{"compound": "Co3 Fe3 Ni2 Pd1", "space_group": "P31m", "method": "DFT (PBEsol)", "total magnetic moment per atom [Bohr magnetons per atom]": 1.58}
{"compound": "Co5 Ni1 Ru1", "space_group": "Cm", "system": "(010) surface plane, 6.3 Å film", "method": "DFT (PBE)", "total magnetic moment per atom [Bohr magnetons per atom]": 1.40}
{"compound": "Fe1 Mo2", "system": "thin film exposing the (001) face, about 13 Å thick ({110} on the underlying cubic axes), with W for the outermost Mo", "method": "optB86b-vdW", "total magnetic moment per atom [Bohr magnetons per atom]": 0.66}
{"compound": "Ni1 Pd1", "space_group": "R-3m", "system": "(10-10) surface plane, 5.3 Å film", "method": "DFT-LDA", "total magnetic moment per atom [Bohr magnetons per atom]": 0.57}
{"compound": "Al1 Co2 Cu2", "space_group": "Imm2", "system": "(110) surface plane, 4.1 Å film", "method": "r2SCAN meta-GGA", "total magnetic moment per atom [Bohr magnetons per atom]": 0.71}
{"compound": "Ge1 O8 Ru2 Ti1", "space_group": "Immm", "method": "DFT-LDA", "total magnetic moment per atom [Bohr magnetons per atom]": 0.12}
{"compound": "Bi1 Mn1", "space_group": "P63/mmc", "system": "(10-10) surface plane, 11.2 Å film", "method": "DFT (PBEsol)", "total magnetic moment per atom [Bohr magnetons per atom]": 1.79}
{"compound": "TiCrO4", "space_group": "Cmmm", "system": "(010) surface, 6.5 Å film", "method": "WC", "total magnetic moment per atom [Bohr magnetons per atom]": 0.33}
{"compound": "Mn1 P1 S3", "space_group": "C2/m", "method": "DFT-LDA", "remark": "not the ground state", "total magnetic moment per atom [Bohr magnetons per atom]": 0.95}
{"compound": "FeCoNi", "space_group": "Imm2", "system": "(010) surface, 8.8 Å film", "method": "DFT (PBEsol)", "total magnetic moment per atom [Bohr magnetons per atom]": 1.68}
{"compound": "Ru3Ga", "space_group": "P63/mmc", "system": "(0001) surface, 6.5 Å film", "method": "DFT (PBE)", "total magnetic moment per atom [Bohr magnetons per atom]": 0.14}
{"compound": "MnRh", "system": "(110) film, about 8 Å thick", "method": "DFT (PBE)", "total magnetic moment per atom [Bohr magnetons per atom]": 1.98}